Calculated properties

formula  symmetry  system  method  remark  result
CoPt2NiAl4  I4mm  -  DFT-PBEsol  -  lattice parameter a 4.032 Å; length of lattice vector c 12.85 Å; ρ_calc 9.790 g/cm³; ⟨d_NN⟩ 2.513 Å
Li6AsO5Cl  F-43m  +2.25% biaxial strain in the (001) plane  SevenNet-l3i5 (machine-learned potential)  -  strain energy 3.342 meV/atom; mean in-plane normal stress in the tension-positive convention 1.966 GPa
Cd3HgS2Se2  P3m1  biaxially strained by +1% in the (0001) plane  DFT-HSE06  -  computed smallest valence-to-conduction band gap at the same k-point 0.879 eV
WVZr2Se8  -  isolated sheet, both in-plane lattice constants changed by +1.2%  MACE-MPA-0 (machine-learned potential)  not the ground state  strain energy 2.397 meV/atom; average in-plane stress (tensile positive) 0.833 N/m
NbTaO5  P2/m  biaxially strained by +0.75% in the (001) plane  DFT-PBEsol  -  longest O–X distance (X = first-shell neighbor) 2.159 Å; lattice strain perpendicular to the (001) planes -0.720 %
BeMgO2  P3m1  +1% strain applied along the [1-100] axis  DFT (LDA)  -  strain energy 0.436 meV/atom; uniaxial stress (tension positive) 1.502 GPa
Fe4KCsAs4  Cmmm  -2.25% [100] uniaxial strain, lateral dimensions fixed  DFT-PBEsol  -  near-Fermi-level density of states (DOS, window half-width ≈ 0.2 eV) 0.826 states/eV per atom; spin polarization near the Fermi level -62.62 %; max. atomic spin moment m_s 0.880 Bohr magnetons
CrLi2Na3O4  Pmn2_1  -  PBE+U  -  lattice parameter a 8.270 Å; length of lattice vector b 5.783 Å; length of lattice vector c 5.099 Å
Ti2SnPb3O9  P-3m1  -  DFT-PBE  -  mean atomic volume 13 A^3/atom
MoWSTe3  P3m1  biaxially strained by -1.2% in the (0001) plane  DFT-r2SCAN  -  average electron effective mass 0.87 m_0
Ga4In3P7  R3m  -  PET-OMAD-S (machine-learned potential)  -  mean atomic volume 22 A^3/atom
WVS3Se  P3m1  +1.6% biaxial strain in the (0001) plane  vdW-DF-cx  -  net magnetic moment μ 0.1 μB/atom
Cu6SbAsS8  Pm  +2.4% equibiaxial strain in (100), other strain components zero  DFT-PBE  -  near-Fermi-level density of states (DOS, window half-width ≈ 0.4 eV) 0.382 states/eV per atom; mean in-plane normal stress in the tension-positive convention 3.481 GPa
Ni9PtCo2  P4/mmm  -  PET-OMat-S (machine-learned potential)  -  shear modulus (VRH average) 91.86 GPa; aggregate Young's modulus Y (VRH) 238.6 GPa; C11 273.6 GPa; C12 156.6 GPa; C13 161.2 GPa; C33 272.6 GPa
Bi2Mg2Sr  P-3m1  +2.4% [11-20] uniaxial strain, lateral dimensions fixed  DFT (LDA)  -  computed electronic band gap 0.5 eV
WMo3Se8  P-6m2  -  LAK  -  average electron effective mass 0.59 m_0
TaWO5  Amm2  +4.5% biaxial strain in the (100) plane  PET-OMAD-S (machine-learned potential)  -  strain energy 81.23 meV/atom; mean in-plane normal stress in the tension-positive convention 19.02 GPa
WMo3N4  P2/m  +1% uniaxial strain along [010]  DFT-PBEsol  -  near-Fermi-level density of states (DOS, window half-width ≈ 0.2 eV) 0.433 states/eV per atom; strain energy 1.387 meV/atom; uniaxial stress (tension positive) 4.948 GPa
Ta2LaLuO8  P2  -  DFT-r2SCAN  -  mean atomic volume 13 A^3/atom
Hg2RbAsSe  I-4m2  -  r2SCAN+D3(BJ)  -  mean atomic volume 34 A^3/atom
AlCuCl4  P-42c  -  DFT-r2SCAN  -  frequency of the lowest Γ-point optical mode (negative values denote imaginary frequencies) 33.73 cm-1
LuNbO4  P-4m2  at 4 GPa  HSE06@PBE  -  computed smallest valence-to-conduction band gap at the same k-point 4.392 eV
In2SSe2  P-3m1  -  DFT (LDA)  -  C44 6.06 GPa; Poisson's ratio ν_H in the Hill approximation 0.321
Cd2Zn2Se3Te  P3m1  -  DFT-PBEsol  -  C13 35.89 GPa; C33 99.84 GPa; C44 15.75 GPa; Poisson's ratio ν_H in the Hill approximation 0.342; polycrystalline longitudinal sound velocity 3.753 km/s; v_t (polycrystal) 1.841 km/s